Compound & Space group & Case & Theory & Remark & Result & observed \\
\hline
bare Ta(110) substrate & - & ordered monolayer of the carboxylic acid C8H8O2 (R-COOH → RCOO* + ½ H2, R = benzyl), 5.21 molecules/nm², 2 per cell & r2SCAN+rVV10 on rev-vdW-DF2 geometries & not checked against measurements; a carboxylate has bent over, and binds through its carbon too & ΔE$_{rxn}$ per molecule (vs uncoated surface + gas, negative if favourable) -3.62 eV & - \\
PF$_3$(ads) on Ni$_2$Al$_3$(10-11) with Al termination & - & - & detailed balance with unit sticking on r2SCAN+rVV10//rev-vdW-DF2 & the same calculation in rev-vdW-DF2 missed its lab check on binding energies; an adsorbate has partly split; some starts fell apart, so it may be short-lived & log10 k$_{des}$(200 °C) in s⁻¹ -3.8; log10 k$_{des}$(300 °C) in s⁻¹ -0.3; log10 k$_{des}$(400 °C) in s⁻¹ 2.1 & - \\
polar orthorhombic (Pca21) ZrO2 with Sr on 3.12% of the cation sites and Nb on 6.25% of the cation sites & - & stress-free, one quasi-random Zr29Nb2SrO64 cell, uniform polarization reversal with the polar and spacer layers swapping roles & r2SCAN meta-GGA & the same calculation in r2SCAN+rVV10 missed its lab check; real films switch at far lower fields & intrinsic E$_c$ from the steepest slope of the path (forward) 8.3 MV/cm; intrinsic coercive field for backward switching, from the steepest slope of the energy path 7.7 MV/cm & - \\
adsorbate-free Ru(0001) & - & band of the skeletal bend at CH bonded to two C, Pt and Ru (the lower in wavenumber of 2 such; one mode per cell) at the reacting site after the step Pt(MeCp)Me3 → C9H15Pt* + H* (Pt(MeCp)Me3 dissociates at a C-H bond of the ring's methyl), A$_{cell}$ = 1.0 nm² & rev-vdW-DF2 & such values missed their lab check in r2SCAN+rVV10; the product may have lower forms & harmonic vibrational wavenumber ν̃ 453 1/cm & - \\
transition state of the gas-phase ligand exchange CrO2Cl2 + Al(N(CH3)2)3 → CrO2(N(CH3)2)Cl + Al(N(CH3)2)2Cl & - & singlet pathway & ωB97X-D3(BJ) & - & Al-Cl distance (forming bond) 2.88 Å; BO_Mayer(Al–Cl) of the forming bond 0.13 & - \\
the reaction CHCCHCHCC* + O* → CCCHCHCC* + OH* on Rh(100) & - & - & rev-vdW-DF2 & this method missed its lab check & activation barrier with respect to the separately adsorbed reactants 1.34 eV & - \\
thermal Ni(iPr-dad)2/CH$_3$CH(CH$_3$)OH ALD process for Ni on Ni(111) & - & doses: 10 Pa for 2 s then 100 Pa for 10 s, with 5 s purges, iPr-dad: 1,4-diisopropyl-1,4-diazabutadiene & a mean-field microkinetic model on RPBE//rev-vdW-DF2 (worse than guessing on published processes) & this model missed its lab check; the model has no sink for the precursor's carbon, so any that stays limits growth; no growth of Ni; that may be false, as this functional puts deposition too far uphill & net Ni growth per cycle at 100 °C 0.00 atoms/nm²; net Ni growth per cycle at 200 °C 0.00 atoms/nm²; net Ni growth per cycle at 300 °C 0.00 atoms/nm²; net Ni growth per cycle at 400 °C 0.00 atoms/nm² & - \\
amorphous In-Ga-Zn oxide (In:Ga:Zn = 3:1:1) & - & In atom (bonded to 5 O; 3.48 Å from the defect) at an O vacancy (charge 0; the missing O was bonded to 1 In and 2 Ga; nearest metals In at 1.5 Å, Ga at 1.6 Å, Ga at 2.4 Å, Zn at 2.7 Å and In at 3.4 Å) & HSE06 on r2SCAN geometries & such values missed their lab check, which had only other elements; a learned potential made the glass & nuclear quadrupole interaction constant C_Q(¹¹⁵In) -249 MHz & - \\
zinc-blende ZnSe & F-43m & Au on Zn's site, net spin 1 μB at charge 0 and 0 μB at charge -1 & HSE06 hybrid DFT & - & (0/−1) CTL above the VBM 0.70 eV; (0/−1) CTL below the CBM 1.72 eV & ZnSe (F-43m): defect level above the valence band 550 meV (for Au, acceptor, approximate value, photoluminescence), defect level above the valence band 550 meV (for Au, acceptor, approximate value, unstrained ZnSe) \\
Y on Mo's site in amorphous MoN & - & mean over sites & RPBE on r2SCAN geometries & not checked against measurements; a learned potential made the glass; the glass settled further at some sites & E$_f$ of the substitutional defect relative to bulk Y and bulk Mo -0.99 eV & - \\
diamond cubic Si & Fd-3m & W on Si's site, charge -1, spin 1/2, about D2d symmetry & PBEsol on HSE06 geometries & - & spin population summed over all Si atoms 0.28 electrons; spin population summed over all W atoms 0.72 electrons & - \\
fluorine at a Σ5 (001) twist grain boundary in face-centered cubic copper & - & areal solute density 1.56 atoms/nm² & DFT (PBEsol) & the same calculation in r2SCAN missed its lab check & strongest-binding-site segregation energy, relative to the most stable site in bulk Cu (negative if bound) -0.69 eV & - \\
a shorted capacitor of tetragonal (P4mm) KNbO3 (001) between Rh-ended RhAl(001) electrodes & - & 16 cation planes thick, ending in NbO2 below and KO above, CsCl-type RhAl strained to fit the film, abrupt single-domain model, polarized toward the top interface & r2SCAN+rVV10 & not checked against measurements; the electrode is strained by up to 5.6%; carriers spilled into the film in r2SCAN+rVV10, so barriers and fields reflect a pinned band edge, not the interface & out-of-plane polarization at the film center normalized to the bulk value 95 % & - \\
W on Ga's site with added H near the interface of amorphous Al2O3 on β-Ga2O3(-201) & - & 0.3 Å into β-Ga$_2$O$_3$ from interface 1 & HISS & one site in one model; a metastable level in HSE06; includes a wider rearrangement of the stack; its depth differs with its charge; not checked against measurements & (-1/-2) charge transition level above the VBM of β-Ga$_2$O$_3$ 4.65 eV & - \\
one Ga atom on free-standing monolayer 1H-MoTe2 with one Mo vacancy & - & - & r2SCAN+rVV10 & not checked against measurements; a trap on the path costs more to leave; the highest hop lies on one face, not in the crossing; assumes that the spin changes freely; leaving the opening costs more & cross-layer diffusion barrier starting at the landing site 0.31 eV & - \\
SiH3SiHSiH3 adsorbed on Si-terminated C54-TiSi2(111) precovered with 15.4 F per nm² & - & 1.36 nm² cell & rev-vdW-DF2 & the surface itself rearranges; the layer rearranges into a lower form than its reference; the layer has a lower arrangement that the search missed; may include a further rebuilding of the surface & net Bader charge of the adsorbate 0.49 e; work function change upon adsorption, ΔΦ -0.52 eV; highest harmonic vibrational frequency of the adsorbate 2198 1/cm & - \\